clean W(110), reaction Mo(NMe2)4 → C8H23MoN4* + H* (by C-H scission; Mo(NMe2)4 = tetrakis(dimethylamido)molybdenum) at a full inhibitor layer of butanethiol (bound by BuSH → C4H9* + S* + ½ H2; 2.7 per nm²), 1.48 nm² cell | r²SCAN+rVV10 | reacting C-H distance at the transition state: 1.56 Å | reacting H-W distance at the transition state: 1.94 Å | reacting C-W distance at the transition state: 3.10 Å